Calculated properties

| formula | space group | system | method | remark | substitutional energy [eV] |
|---|---|---|---|---|---|
| MgCu2SiS2Se2 | Fmm2 | Ga substituting for Si, 1 in 4 | HSE06 | doubtful: it includes the strain energy of another functional's geometry | 0.53 |
| Be17Zr2 | #166 | yttrium-for-zirconium substitution (YZr), 1 out of 4 | PET-MAD-S 1.6 (machine-learned potential) | - | 1.00 |
| CaTiGe2O7 | #5 | phosphorus-for-oxygen substitution (PO) (site 2 of 4), 1 out of 21 | TM | doubtful: it includes the strain energy of another functional's geometry | 5.86 |
| MnBiNbO5 | #1 | lead-for-bismuth substitution (PbBi), 1 out of 4 | WC | doubtful: it includes the strain energy of another functional's geometry | -0.63 |
| NiSi2 | Fm-3m | Co substituting for Si, 1 in 32 | PBEsol | doubtful | -0.61 |
| Au2Ag7Sn3 | Amm2 | Al substituting for Sn (next to 6 Ag and 6 Sn), 1 in 9 | r2SCAN+SOC | doubtful: it includes the strain energy of another functional's geometry | -0.39 |
| Ti10Al3Sb3 | #189 | tin-for-antimony substitution (SnSb), 1 out of 6 | PET-MAD-S 1.6 (machine-learned potential) | - | 0.64 |
| L12 PdCu3 | Pm-3m | Ge substituting for Cu, 1 in 24 | PBEsol | - | -1.00 |